DFT results

gas-phase reaction TaCl4(NMe2) → TaHCl4 + MeN=CH2 by r2SCAN-D4//PBE0-D3(BJ) (remark: not checked against measurements) → enthalpy of reaction at 298 K 212.4 kJ/mol
gas-phase dissociative ionization e⁻ + Ru(allyl)I → RuI⁺ + allyl + 2 e⁻ by ωB97M-V//ωB97X-D3(BJ) (remark: not checked against measurements) → thermochemical threshold at 0 K 10.93 eV
amorphous Al2O3 with 7.2 F per nm², reaction Al* + 3 F* + 2 Ga(NMe2)3(g) → Al vacancy + AlF(NMe2)2(g) + 2 GaF(NMe2)2(g) at a top Al atom (originally bonded to 2 O and 2 F), 1.11 nm² cell by ωB97M-V//r2SCAN+rVV10 (remark: r2SCAN+rVV10 missed its lab check on which materials etch; one patch of a glass that a learned potential made; the surface is metastable, as it has a lower form) → overall reaction energy, normalised to the number of atoms removed 3.71 eV
O-site F dopant in amorphous InGaZnO (In/Ga/Zn = 1/4/1), site-averaged value by r2SCAN meta-GGA (remark: a learned potential made the glass; not checked against measurements; some of its traps are shallow in r2SCAN, and may ionise in a larger cell) → transition level (+/−) below E_c -0.67 eV
wurtzite Al0.67Sc0.33N:Be (18.8% of cation sites) with compensating N vacancies (6.25% of N sites), zero external stress, random alloy modelled by one Al23Sc16Be9N45 SQS by DFT-LDA → clamped static relative permittivity perpendicular to the c axis 10.28, static dielectric constant along c at fixed strain 16.94
the reaction SiH2Br2* → SiH2Br* + Br* on Si-terminated hexagonal MoSi2(10-11) by harmonic transition-state theory on RPBE//rev-vdW-DF2 (remark: the saddle is mainly another motion than the bond's breaking; further bonds break past the saddle; the reactant is unbound in this method, so this means little) → log10 of the forward rate constant in s⁻¹ at 200 °C 9.1, log10 of the forward rate constant in s⁻¹ at 300 °C 9.6, log10 of the forward rate constant in s⁻¹ at 400 °C 9.9
reaction intermediate on the gas-phase addition pathway from WOCl4 and BH3 to WH(BH2O)Cl4, singlet state, after bond formation but before bond cleavage by ωB97X-D3(BJ) → relative entropy at 298 K and 1 bar (vs. separated reactants) -151.0 J/(mol K), W–B distance for the extra bond between the two reactants 2.44 angstrom, MBO of the extra W–B bond between the two reactants 0.30, total Hirshfeld charge of the reactant 1 fragment 0.12 e
Rh deposition on the (111) face of Rh via thermal ALD half-cycles of Rh(acac)3 and NH3, doses: 10 Pa for 2 s then 100 Pa for 10 s, with 5 s purges, acac: acetylacetonate by a mean-field microkinetic model on optB88-vdW//rev-vdW-DF2 (worse than guessing on published processes) (remark: this model missed its lab check; the model has no sink for the precursor's carbon, so any that stays limits growth; no sign that the precursor is stable) → highest temperature of the ALD window, scanned from 50 to 400 °C 400 °C
decomposition of surface-bound BHBr2 to surface-bound BHBr and bromine adatom on Mo(321) by harmonic transition-state theory on r2SCAN+rVV10//rev-vdW-DF2 (remark: the same calculation in rev-vdW-DF2 missed its lab check on barriers) → log10 of the forward rate constant in s⁻¹ at 200 °C 12.5, log10 of the forward rate constant in s⁻¹ at 300 °C 12.5, log10 of the forward rate constant in s⁻¹ at 400 °C 12.5, base-10 logarithm of the per-site reverse rate constant in s⁻¹ at 300 °C and unit coverages 1.6, log10 of the reaction probability per incident gas molecule at 300 °C 0.0
orthorhombic hafnium(IV) oxide (space group Pca21, #29), P_i defect by HSE06 hybrid DFT → distance between P and its nearest neighbor O in the +5 charge state 1.68 angstrom, distance between P and its nearest neighbor O in the +3 charge state 1.57 angstrom, distance between P and its nearest neighbor O in the +1 charge state 1.62 angstrom, distance between P and its nearest neighbor O in the -1 charge state 1.70 angstrom, distance between P and its nearest neighbor Hf in the -3 charge state 2.38 angstrom
N-doped Si (Fd-3m, 3.9×10²⁰ cm⁻³, 0.781 at.% substitutional N), regular array of uncharged dopant atoms, r2SCAN-optimized cell of the undoped host, site point group 3m, spin-orbit effects omitted by r2SCAN meta-GGA (remark: not checked against measurements; another form is close in energy, and other methods may prefer it; one dopant per cell can't show mixed charge states) → ratio of free-carrier concentration in the host bands to dopant concentration 0.00
gas-phase ion-pair formation e⁻ + RuMeF → RuMe⁺ + F⁻ + e⁻ by CCSD(T)//ωB97X-D3(BJ) (remark: not checked against measurements; a ground state's spin is unsure) → thermochemical threshold at 0 K 8.76 eV
gaseous InMe2(vinyl)⁺, doublet, cation of: dimethyl(vinyl)indium by ωB97X-D3(BJ) → minimum center–ligand bond length r(In–C) 2.071 angstrom, longest In–C distance from the central atom to a ligand 2.566 angstrom, smallest carbon–indium–carbon angle 95 degrees, widest C–In–C angle 165 degrees
gaseous ZrOF, name: fluorooxozirconium by CCSD(T)//ωB97X-D3(BJ) (remark: not checked against measurements) → vertical ionisation energy (VIE) 7.20 eV, IE_ad 7.16 eV, vertical EA 1.64 eV, AEA 1.70 eV, first VDE of the corresponding monoanion 1.72 eV
N_O at the 180° domain wall on (010) in polar orthorhombic HfO2 (space group Pca2_1), defect of charge -1 at the 4-coordinated O site (0.25, 0.25, 0.25) in paraelectric parent coordinates, one per 53 Å² of Pbca-like wall, tetragonal pattern inverted, polar layers unshifted, oxygen traversing the cation plane as the wall advances by r2SCAN+rVV10 (remark: not checked against measurements) → clean-wall barrier for an equal wall area 0.826 eV
MoSi2(001)/Pca2_1-Hf0.5Zr0.5O2(001)/MoSi2(001) junction in short circuit with Si termination of both electrodes, 8 cation planes thick, ordered alloy, tetragonal MoSi2 strained to fit the film, abrupt single-domain model, polarization counted from cubic fluorite by PBEsol on r2SCAN+rVV10 geometries (remark: the same calculation in r2SCAN+rVV10 missed its lab check; includes any change in the interface's bonding) → change in electron Schottky barrier height on polarization reversal (P away from minus toward the electrode) -0.64 eV
Ru/Si-terminated CsCl-structured RuSi(110) with adsorbed cyclo[CH(Si)CHCHCHCH] by r2SCAN+rVV10//rev-vdW-DF2 (remark: the same calculation in rev-vdW-DF2 missed its lab check; some starts fell apart, so it may be short-lived) → ΔE_f (vs. SiH4(g), CH4(g), H2(g)) 5.46 eV
Si3Ge (space group P-4m2) with 12.5% of the Ge atoms replaced by Bi (1.5×10²¹ cm⁻³), ordered alloy, periodic dopants in charge state q = 0, undoped lattice parameters from r2SCAN, w/o SOC by r2SCAN meta-GGA (remark: not checked against measurements) → band velocity renormalization v/v_undoped at the Fermi surface (corrected for Brillouin-zone folding) 1.03, Bloch spectral weight of the unfolded band at the Fermi level E_F 91 %, Bi band character at E_F 9.7 %, projection of the pristine host band onto the atom the dopant replaces, at the Fermi surface 4.4 %
Si0.5Ge0.5(100)-(2×1), with one H on each dimer atom, etch step (*Ge)2(*GeH)Si(OH) + H2O(g) → (*Ge)2Si(OH)2 + *GeH2 (H2O breaking the Si-Ge dimer bond), at the Si that starts bonded to O at 1.66, Ge at 2.39, Ge at 2.39 and Ge at 2.46 Å, whose 2.46 Å bond breaks, 1.22 nm² cell by HSE06-D3(BJ)//r2SCAN+rVV10 (remark: not checked against measurements; one random arrangement of the alloy) → initial-state adsorption energy E_ad (negative for binding) -0.45 eV, reaction energy from separated reactants to product -0.86 eV, ΔE_rxn (separated reactants → product, best site found) -0.92 eV
C-for-Si substitution at the coherent TiSi2(C54)(001)/O-terminated SiO2(α-quartz)(0001) interface, substituting on the most open Si site, one solute atom per 0.59 nm², matched at 1:1 surface cells, rotated by 0.1°, SiO2 strained by -2.9% and -3.4%, with a the shortest axis and c the longest by r2SCAN meta-GGA (remark: not checked against measurements; an idealized interface, with no sites tried inside the SiO2; the solute relaxes over 1 Å off that site) → E_seg relative to a substitutional site in bulk TiSi2 (negative if bound) -1.42 eV
amorphous In-Ga-O with In:Ga = 3:1, H atom (neighbours Ga at 1.61 Å (which has 3 O), In at 2.06 Å (5 O); nearest O at 2.55 and 2.69 Å) at an O vacancy holding one H (charge +1; as H on metal; the missing O was bonded to 1 In and 2 Ga; nearest metals Ga at 1.8 Å, Ga at 2.2 Å, In at 2.3 Å, In at 3.2 Å and Ga at 3.2 Å) by LAK on r2SCAN geometries (remark: such values missed their lab check, which had only other elements; a learned potential made the glass) → ²H C_Q 0.068 MHz, η_Q 0.34
amorphous In-Ga-O with In:Ga = 1:1, 108 O atoms, defect-free quenched configuration #1 by r2SCAN with semicore states (remark: such values missed their lab check; a learned potential made the glass) → mean absolute ¹⁷O NQCC (C_Q) over all O nuclei 4.12 MHz, mean absolute ¹⁷O quadrupolar coupling constant C_Q over the 68 sites coordinated by 3 metal atoms 4.99 MHz, mean absolute ¹⁷O quadrupolar coupling constant C_Q over the 40 sites coordinated by 4 metal atoms 2.63 MHz
non-crystalline InGaZnO4 carrying 6.9 OH per nm² of surface, Zn atom (bonded to 2 O of the surface) of the adsorbed product of the step O-H* + O-ZnEt* → (O)2Zn* + C2H6 (earlier: ZnEt2 binds at O-H and loses Et as C2H6), coverage = 0.86/nm2 by PBEsol ΔSCF on r2SCAN+rVV10 geometries (remark: its lab check passed, but had no case like this; one small patch, and a learned potential made the glass; the surface is metastable, as it has a lower form; the product may have lower forms) → Zn 2p3/2 binding energy shift relative to the substrate peak 1.75 eV
gas-phase dissociative ionization e⁻ + SnH3(iPr) → SnH2(iPr) + H⁺ + 2 e⁻ by ωB97M-V//ωB97X-D3(BJ) (remark: not checked against measurements) → thermochemical threshold at 0 K 16.66 eV